Computed values

Ag1 Ca2 N1 (space group Cmcm, no. 63), (001) facet, 7.3 Å slab by HSE12+SOC (remark: doubtful: it includes the strain energy of another functional's geometry) -> surface energy 0.59 J/m2